Computed values

[r2SCAN] Ca2H2Te [I4/mmm, no. 139]: nearest neighbours (Ca–H) = 2.32 Å, nearest neighbours (Ca–Te) = 3.33 Å
[r2SCAN] Ga17Zn11Ag [Cm, no. 8]: states at the Fermi level = 0.30 per eV per atom
[r2SCAN] Al2Ga2Hf3 [Immm, no. 71]: unscreened plasma energy of free electrons = 4.43 eV, least unscreened plasma energy over polarisations = 2.63 eV, lowest plasmon = 16.50 eV, sunlight absorbed by an opaque piece = 45 %, daylight through a 10 nm film = 24 %, width of hyperbolic range = 0.00 eV
[r2SCAN] NdGeSi [Imma, no. 74]: permittivity at 633 nm (ε1) = -6.9, permittivity at 633 nm (ε2) = 19